Simulation summary

crystal	case	method	VBM depth below vacuum [eV]
BiRuPb₂O₆	film, in (001) orientation,, about 8 Å thick, orientation given in the ordered crystal's axes, with strontium in place of the outermost lead	PBEsol	2.95